Calculated properties

compound, system, theory, remark, d_min(Mo–Mo) [Å], largest bonded Mo–Mo distance [Å], Mo(surface)-Cl(adsorbate) bond distance [Å]
adsorbate-free Mo(110), "surface Mo atom (bonded to 10 Mo, and to Cl of the adsorbate; level with the adsorbate-free surface's top heavy atom; one of 3 alike) beside the adsorbed product of the step SiH2Cl* → SiH2* + Cl* (earlier: SiH2Cl2 dissociates at its bond to Cl), surface concentration Γ = 0.89 nm⁻²", r²SCAN+rVV10, the product may have lower forms, 2.66, 3.14, 2.52